First-principles data

Crystal & Symmetry & Method & Remark & Energy of mixing from AuAlSe2 and AuGaSe2 in the R-3m structure [meV/atom] \\
\hline
Au3AlGa2Se6 & C2/m & HSEsol & doubtful: it includes the strain energy of another functional's geometry & 0.390 \\